DFT results

r²SCAN run on Dy₃Ni₆Si₂ (space group No. 229) finished: heat of formation = -0.7 eV/atom
r2SCAN+rVV10 with HSE06 band edges run on Fm3̄m hafnium oxide (110)/R3̄c tellurium trioxide (011̄2) finished: ΔE_v (film relative to the substrate) = 1.67 eV, ΔE_c (film relative to the substrate) = 3.96 eV
an estimate of the branch point (r2SCAN) run on tetragonal TlInSe₂ (space group No. 140) finished: charge neutrality level above the VBM = 0.57 eV
r2SCAN+rVV10 run on niobium diselenide–1L zirconium diselenide interface finished: unrelaxed W_sep = 0.266 J/m², interlayer spacing at the contact = 3.35 Å, WF of the contact = 5.80 eV, shift of the vacuum level caused by the 2D overlayer = -0.0886 eV
r2SCAN+rVV10 run on Fd-3m YRh2(100) on Pnma CaSnO3(100) (remark: this method failed a lab check: work of separation) finished: work of separation per unit area = 2.82 J/m²
r²SCAN run on silver in aluminum at 600 K finished: grain-boundary segregation free energy ΔG_seg = -0.218 eV, E_seg at the most stable site = -0.273 eV, solute misfit volume = 1.89 Å3
r²SCAN run on Be₄OS₃ (space group No. 31) finished: volume = 12 A^3/atom
r2SCAN with HSE06 band edges run on Tb on GaAs(001) (remark: this method failed a lab check: a barrier's change between two contacts on one III–V crystal; this method failed a lab check: a barrier's change between two nitrides or other such compounds on Si or Ge; 4f levels left out) finished: Schottky barrier to the conduction band = 0.0899 eV, Schottky barrier to the valence band = 1.14 eV; vs experiment: Tb on GaAs: Schottky barrier for electrons 0.84 eV (single crystal, (100) face, n-type, I-V)
r2SCAN with HSE06 band edges run on zirconium digermanide/Cd₂SeTe(001) (remark: this method failed a lab check: a barrier's change between two contacts on one III–V crystal; this method failed a lab check: a barrier's change between two nitrides or other such compounds on Si or Ge) finished: Schottky barrier to the conduction band = -0.00573 eV, Schottky barrier to the valence band = 1.10 eV
r2SCAN+rVV10 with HSE06 band edges run on I222 Ag₂BaSnS₄(010)/F4̄3m gallium arsenide (111)A, coincidence cell 2 finished: ΔE_v (film relative to the substrate) = 0.0889 eV, ΔE_c (film relative to the substrate) = 0.104 eV
r2SCAN+rVV10 run on Fm3̄m zirconium dodecaboride (100)/F4̄3m aluminum phosphide (110) finished: closest atomic contact across the interface = 1.95 Å, interface dipole = 0.000597 eV
r²SCAN run on BaZnAsF (space group P4/nmm), (100) surface finished: E_surf = 0.6 J/m²